DFT results

PBEsol predicts that Hf<sub>2</sub>TiCrN<sub>4</sub> in Imma, orthorhombic has a V/N of 10.1 A^3/atom. HSE06 gives CsRbSn<sub>2</sub>O<sub>3</sub> in R-3m, rhombohedral a V/N of 25.4 A^3/atom. PBEsol gives Al2PAs in P4/mmm a V/N of 17.0 A^3/atom. PBEsol gives MnFe<sub>6</sub>Co in P4/mmm, tetragonal (+1.5% [001] uniaxial strain) a V/N of 10.9 A^3/atom.